| crystal | case | theory | remark | ε(2+/+) − Ev [eV] | Ec − ε(2+/+) [eV] | ε(+/0) − Ev [eV] | Ec − ε(+/0) [eV] | ε(0/2-) − Ev [eV] | Ec − ε(0/2-) [eV] |
|---|---|---|---|---|---|---|---|---|---|
| zinc orthosilicate phase II | V_Si | HSE06 hybrid DFT | further charges may be stable | 1.70 | 3.04 | 2.04 | 2.69 | 2.69 | 2.05 |